Q: What does r2SCAN+rVV10 give for ordered AgInTe1.5Se0.5 (space group C2)?
A: The shear modulus G is 13 GPa and the Young's modulus is 37 GPa.

Task: estimate the r²SCAN result for hexaindium heptasulfide (space group P21/m).
Answer: shear modulus G 22 GPa and Young's modulus 57 GPa